DFT results

We ran PET-MAD-S 1.6 (machine-learned potential) on SnCd₃S₂Se₂ (R3m) and found that its frequency of the lowest Γ-point optical mode (negative values denote imaginary frequencies) is 47.94 cm⁻¹.

We ran MN15-L on Mo₃VSi₄ (Pmmm) and found that its mean density of states in a window of roughly ±0.2 eV centred on E_F is 0.661 states/eV per atom.

When RbNaCdS2 (I-4m2) is calculated with PET-OMat-S (machine-learned potential), the bulk elastic modulus is 21 GPa.

We ran r2SCAN on BaIr (P6₃/mmc) (remark: doubtful: two programs disagree under PBEsol) and found that its formation energy per atom is -0.32 eV/atom.

We ran MACE-MPA-0 (machine-learned potential) on ZrSn6 (Fm-3m) and found that its frequency of the lowest Γ-point optical mode (negative values denote imaginary frequencies) is 17.50 cm⁻¹.

When Li3WO3F3 (R3) is calculated with HSE06, the calculated lowest direct band-gap energy E_dir is 6.501 eV, the Voigt–Reuss–Hill shear modulus is 33.21 GPa, the modulus of elasticity (Hill average) is 84.95 GPa, the c11 is 120.8 GPa, the c12 is 42.99 GPa and the c13 is 29.70 GPa.

When V₂CO (R3m) is calculated with PBEsol, the electron-phonon resistivity at 300 K is 52.3 μΩ·cm.

We ran PBEsol on TiNi₂Al₃ (P4/mmm) (at the lattice parameters of CoNi₂Al₃) and found that its mean density of states in a window of roughly ±0.2 eV centred on E_F is 0.453 states/eV per atom.